First-principles data

## tetragonal vanadium(II) oxide(001) surface (space group P4/nmm, #129), film 17.9 angstroms in thickness
PBEsol+U results
density of states within about 0.2 eV of the Fermi level: 0.770 states/eV per atom

## tetragonal AgAu₂Mg₂(100) surface (space group P4/mbm, #127), film 11.2 angstroms in thickness
DFT-r2SCAN results
density of states within about 0.2 eV of the Fermi level: 0.341 states/eV per atom

## tetragonal Co₂CaP₂ (space group P4/nmm, #129)
HISS results
density of states within about 0.2 eV of the Fermi level: 0.266 states/eV per atom

## tetragonal NbTa₂(100) surface (space group I4/mmm, #139), film 11.5 angstroms in thickness
r2SCAN+SOC results
density of states within about 0.2 eV of the Fermi level: 1.086 states/eV per atom